First-principles data

According to DFT (r2SCAN), oxygen at a Σ5 coincidence-site-lattice symmetric tilt boundary in fcc Rh, (310) plane and [001] tilt axis (solute concentration per unit boundary area: 1.09 nm⁻²) (remark: this method missed its lab check) has a segregation energy at the most favorable segregation site, referenced to the lowest-energy bulk Rh site (negative means segregation is favorable) of -1.35 eV. At the RPBE level, C diffusion along the coincidence interface of Rh(111) with β-Si3N4(0001) (matched at 25:3 surface cells, rotated by 30°, Si3N4 strained by 2% and 2%) (remark: the same calculation in r2SCAN missed its lab check; an idealized interface) shows a ΔE<sub>seg</sub> (reference: most stable solute site in bulk Rh, negative = segregation favored) of -0.86 eV.